formula	case	theory	remark	C 1s core-level shift relative to the same atom in the defect-free structure [eV]
nitrided SiO2 on the polar faces of 4H-SiC	C atom (bonded to 1 H at 1.10 Å and 3 Si at 1.90 to 2.15 Å; 2.2 Å from the defect's centre; 0.9 Å into the amorphous SiO2 from the interface at the Si face (0001) of 4H-SiC) at an O vacancy (charge +1; spin moment 1 μB; 2.0 Å into the amorphous SiO2 from the interface at the Si face (0001) of 4H-SiC) in a stack	PBEsol ΔSCF on HSE06 geometries	atoms' shifts narrowly missed their lab check; one small model of the interface; the mean of any spin-split line; atoms move off their sites; the carrier is trapped on other atoms nearby	0.34